Computed values

r2SCAN+U+rVV10 predicts that MnTl2K2Cl6 (space group C2/m, No. 12) has a largest local spin moment inside an integration sphere of 4.52 μ_B.
r2SCAN gives AuPt9Cr2 (space group P4/mmm, No. 123) a largest local spin moment inside an integration sphere of 3.13 μ_B.